Simulation summary

## B2 RhFe [Pm-3m], with the lattice vectors of RhGa
TM results
magnetization M: 2.14 μB per atom
lab value: unstrained RhFe (CsCl-type, Pm-3m): saturation moment per atom 1.85 μB (polycrystal, 52.0 at.% Rh; high-temperature ferromagnetic phase, extrapolated to 0 K, magnetization)

## Cr2FeGaN [P4/mmm], (001) plane strained biaxially by +1.2%
GGA-PBEsol results
magnetization M: 0.28 μB per atom

## Heusler MnCo2Ge
r²SCAN results
magnetization M: 1.26 μB per atom
lab value: saturation moment per atom 1.28 μB

## FeCu2Ga [Fm-3m], under 6 GPa
optB86b-vdW+SOC results
magnetization M: 0.67 μB per atom

## Rb3NiO2 [P42/mnm], in the ferromagnetic phase
GGA-PBEsol results
magnetization M: 0.17 μB per atom

## Ni5PdIn2 [I4/mmm]
GGA-PBEsol results
magnetization M: 0.17 μB per atom

## DyAgCu3Au [R3m]
GGA-PBEsol results
magnetization M: 0.81 μB per atom

## Co4Ni [Immm], (100) plane strained biaxially by -1.6%
r²SCAN results
magnetization M: 1.58 μB per atom